crystal; symmetry; system; functional; remark; result
3R-MoS2; R3m; S-site C (C_S), substitutional site 3a, coordination number 3 with Mo ligands, mean bond length at the site 2.40 Å; DD-RSH-CAM; a further charge may be stable; "highest stable charge 0.00 e; lowest stable charge -1 e"
4H-SiC; -; Si-site Ca (Ca_Si), substitutional site 2a, coordination number 4 with C ligands, mean bond length at the site 1.88 Å; DD-RSH-CAM; "a charge may not be stable; a further charge may be stable"; highest stable charge 1 e
cubic SrTiO3; Pm-3m; Si on Ti's site; DD-RSH-CAM; "the carriers may be the host's own; a charge may not be stable; a further charge may be stable"; highest stable charge 2 e
β-Si3N4; P6_3/m; Si-site Ge (Ge_Si); HSE06; -; "highest stable charge 0.00 e; lowest stable charge -2 e"
GaN; -; Ga-site K (K_Ga); r2SCAN with HSE06 band edges; -; "highest stable charge 1 e; lowest stable charge -2 e"
FeSi-type RuSi; P2_13; Si-site I (I_Si); r2SCAN with HSE06 band edges; "a further charge may be stable; this method missed its lab check"; "highest stable charge 3 e; lowest stable charge 1 e"
2H-MoTe2; P6_3/mmc; Cl at an interstitial site (Cl_i); r2SCAN+rVV10 with HSE06 band edges; a lower state may be missing; "highest stable charge 1 e; lowest stable charge -1 e"
GeSi3; P-4m2; Al on Si's site, an ordered alloy, on the 2g site with 2 Si + 2 Ge neighbours at a mean 2.38 Å; DD-RSH-CAM; this method missed its lab check; "highest stable charge 0.00 e; lowest stable charge -1 e"
cubic BAs; -; As-site S (S_As); DD-RSH-CAM; "a further charge may be stable; this method missed its lab check"; "highest stable charge 1 e; lowest stable charge 0.00 e"
rutile TiO2; P4_2/mnm; Ti-site Pt (Pt_Ti); HSE06; -; highest stable charge 2 e
zinc-blende AlP; F-43m; interstitial N; r2SCAN with HSE06 band edges; "a lower state may be missing; a charge may not be stable"; highest stable charge 2 e
ZnO; -; Zn-site Sn (Sn_Zn); DD-RSH-CAM; a further charge may be stable; "highest stable charge 2 e; lowest stable charge 0.00 e"
InSb; -; Sb-site B (B_Sb); HSE06; "a further charge may be stable; this method missed its lab check"; "highest stable charge 0.00 e; lowest stable charge -2 e"
1T-HfS2; P-3m1; S-site C (C_S); HSE06; a further charge may be stable; "highest stable charge 2 e; lowest stable charge -2 e"
rutile SnO2; P4_2/mnm; Sn-site P (P_Sn); HSE06; "a further charge may be stable; this method missed its lab check"; "highest stable charge 1 e; lowest stable charge 0.00 e"
beta-Ga2O3; C2/m; Ga-site Na (Na_Ga), at the 4i position with 6 O nearest neighbours at 1.99 Å on average; r2SCAN with HSE06 band edges; a further charge may be stable; "highest stable charge 0.00 e; lowest stable charge -2 e"
cubic diamond (C); -; substitutional Ni (Ni_C); r2SCAN with HSE06 band edges; this method missed its lab check; "highest stable charge 2 e; lowest stable charge -2 e"
ZrHfO4; P-1; Zr-site Mg (Mg_Zr), alloy with an ordered atomic arrangement; HSE06; a charge may not be stable; highest stable charge 2 e
sinoite (Si2ON2); -; Pd at an interstitial site (Pd_i); HSE06; "a lower state may be missing; this method missed its lab check"; "highest stable charge 2 e; lowest stable charge -2 e"
ZnInGaO4; R3m; Gd on Zn's site; DD-RSH-CAM; "a further charge may be stable; this method missed its lab check"; "highest stable charge 1 e; lowest stable charge 0.00 e"
CaF2; Fm-3m; interstitial Ru; DD-RSH-CAM; "a lower state may be missing; a further charge may be stable; the carriers may be the host's own; a charge may not be stable; this method missed its lab check"; highest stable charge 4 e
alpha-GeSe; Pnma; interstitial Zn; DD-RSH-CAM; "a further charge may be stable; a lower state may be missing; this method missed its lab check"; "highest stable charge 2 e; lowest stable charge 0.00 e"
In4AsP3; P-43m; P-site H (H_P), alloy with an ordered atomic arrangement; HSE06; -; "highest stable charge 2 e; lowest stable charge 0.00 e"
GaSb; -; Ga-site La (La_Ga); r2SCAN+rVV10 with HSE06 band edges; a charge may not be stable; "highest stable charge 2 e; lowest stable charge 0.00 e"